DFT results

Compound & Space group & Case & Theory & Result \\
\hline
MnMgSi & P4/nmm & ε_[001] = +1.2%, uniaxial & DFT-PBEsol & density of states within about 0.2 eV of the Fermi level 0.512 states/eV per atom; spin polarisation near the Fermi level -4.47 %; largest spin moment on one atom 1.840 μB; magnetocrystalline anisotropy (positive for an easy axis) 0.079 meV/atom; magnetocrystalline anisotropy per volume (positive for an easy axis) 0.828 MJ/m³; orbital moment of the most magnetic element 0.024 μB \\
cubic Cu3N & - & biaxial ε_∥ = -1.6%, (110) plane & PET-OMAD-S+D3(BJ) (machine-learned potential) & energy relative to the unstrained cell 3.867 meV/atom; mean in-plane stress, positive in tension -3.064 GPa \\
Ni2CoHf3Si3 & P3m1 & ε_[0001] = +4.5%, uniaxial & DFT-PBEsol & volume 16.2 Å³ per atom \\
AlRhCa2O6 & C2/m & - & TPSS & magnetic moment 0.19 μB per atom \\
Co2RuGeSi2 & Amm2 & ε_[001] = -1%, uniaxial & SevenNet-0 (machine-learned potential) & energy relative to the unstrained cell 0.411 meV/atom; uniaxial stress, positive in tension -1.093 GPa \\
W2La2C3 & C2/m & - & DFT (LDA) & density of states within about 0.2 eV of the Fermi level 0.371 states/eV per atom \\
CoMo5Nb6 & Immm & - & DFT-PBEsol & density of states within about 0.4 eV of the Fermi level 0.682 states/eV per atom \\
Co4VGe6 & I-42m & - & PET-OMat-S (machine-learned potential) & shear modulus (Hill average) 58.27 GPa; Young's modulus (Hill average) 153.6 GPa; elastic constant C11 236.4 GPa; elastic constant C12 76.74 GPa; elastic constant C13 99.97 GPa; elastic constant C33 242.5 GPa \\